DFT results

1. tetragonal Ta₂WMo₃N₄(110) surface in P4mm, 8.5 Å film: r2SCAN+SOC work function φ 3.65 eV
2. tetragonal RhIn₄(001) surface in P4/mmm, 17.9 Å film: PBEsol work function φ 3.95 eV
3. trigonal PtAgBi₂(101̄0) surface in P3̄m1, 3.8 Å film: mBEEF (remark: doubtful) work function φ 4.56 eV
4. tetragonal Zn₂In₃(100) surface in P4/mbm, 7.2 Å film: HSE06 work function φ 4.16 eV
5. tetragonal SrPdAgAs₂(100) surface in P4/nmm, 6.6 Å film: r²SCAN work function φ 4.24 eV
6. tetragonal InBi(100) surface in P4/nmm, 7.3 Å film: r2SCAN+D3(BJ) (remark: doubtful) work function φ 4.06 eV
7. CaAu2GaAl in P4/nmm, (100) surface, 8.6 Å film: r²SCAN work function φ 4.03 eV
8. Zr₅NO₂, thin (110)-oriented layer, about 10 Å thick (on the ordered crystal's own axes), with C for the outermost O: HSE06 work function φ 3.24 eV
9. Pd₇Ni₅, thin (100)-oriented layer, about 11 Å thick: HSE06 work function φ 4.67 eV
10. monoclinic PdAu₆In₂(010) surface in C2/m, 8.2 Å film: r²SCAN work function φ 4.73 eV
11. CrRh₃, thin (100)-oriented layer, about 8 Å thick: MS1 (remark: doubtful) work function φ 4.83 eV
12. monoclinic Sr₂Pt₂InSn₃(010) surface in Cm, 6.6 Å film: r²SCAN work function φ 3.73 eV